Simulation summary

Ga₂AgNaO₄ (P-3m1); r2SCANh; formation energy: -1.75 eV per atom
PbBe₂SiP₄ (I-4), (123) slab; DFT-r2SCAN; surface energy: 0.91 J/m²
chalcopyrite MgSiAs₂; r2SCAN+rVV10; lattice thermal conductivity in its best direction at 300 K by the Boltzmann equation in r2SCAN: 19.82 W/(m K); rise in the lattice thermal conductivity in r2SCAN with dispersion forces at 300 K with one isotope of each element: 1.12 %
TiO₂(B) (C2/m); DFT-r2SCAN; bulk modulus: 199 GPa [observed: TiO2 (rutile, P42/mnm): bulk modulus = 210 GPa (298 K)]
Al₃Tm₂ (Fdd2); DFT-r2SCAN; volume: 21.5 Å³ per atom
Zn3Al2SeS5 (Cm); DD-RSH-CAM with spin-orbit coupling; calculated band gap: 3.90 eV
Zn₄OTe₃ (P-43m); DFT-HSE06; net magnetic moment: 0.00 μB per atom
ZrSb₁₂O₂₀ (I23); r2SCANh; calculated least direct gap: 3.65 eV; calculated band gap with spin-orbit coupling: 3.32 eV; density: 6.20 g/cm³; energy above competing phases: 145 meV/atom